Computed values

1. an extra O atom in amorphous W50Si20N30, mean over cells: r2SCAN meta-GGA (remark: not checked against measurements; a learned potential made the glass) zero-point correction to the solution energy at the most stable site (from triplet O2 gas) 0.05 eV